Calculated properties

Calculations on an arsenic substitutional on copper (As_Cu) in copper nitride (Cu3N) (Pm-3m, cubic) (8.33% As substitution) with r2SCAN meta-GGA yield an average distance from the impurity site to the 2 nearest atoms of 2.217 Å and a relative change in mean atomic volume of 3.999 %.
With r2SCAN meta-GGA, we obtain for neutral antisite gallium on the aluminum sublattice (Ga_Al) (site 2 of 2) in Al2Ga3InSb6 (C2, monoclinic) (36-atom cell, chemical potentials of the pure elements) an E_form of 0.08 eV.
Calculations on rock-salt thulium arsenide (Fm-3m, cubic) with DFT-LDA yield a net magnetic moment μ of 0.78 μ_B/atom.
With HSE06 hybrid DFT, we obtain for neutral antisite manganese on the tellurium sublattice (Mn_Te) (6-fold site) in MnCaBaTe3 (Cmcm, orthorhombic) (periodic cell with 36 atoms) (remark: not the ground state) a computed largest eigenvalue gap in the neighborhood of the Fermi level of 0.783 eV, a computed gap between the highest occupied and lowest unoccupied levels of 0.663 eV, a net spin magnetization integrated over the cell of 33 Bohr magnetons and a maximum local spin moment of 4.580 Bohr magnetons.
Calculations on the (11-20) surface of LaPtAs (P-6m2) (10.8 Å film) with r2SCAN+rVV10 yield a work function of 3.71 eV.
Calculations on a cerium substitutional on zirconium (Ce_Zr) in monoclinic zirconia (P2_1/c, monoclinic) (sublattice concentration 1/8) with r2SCAN meta-GGA yield a substitution energy of 0.83 eV.
With r2SCAN+rVV10, we obtain for NiScMg (P-62m, hexagonal) a volume per atom of 17.4 A^3/atom.
Calculations on the SnFeMnTa(1 1 0) surface (F-43m, cubic) (10.7-Å-thick slab) with r2SCAN meta-GGA yield a net magnetic moment μ of 1.19 μ_B/atom.